Calculated properties

With r²SCAN+U+rVV10, we obtain for Ruddlesden-Popper Sr3Cr2O7 a formation energy of -2.75 eV atom⁻¹.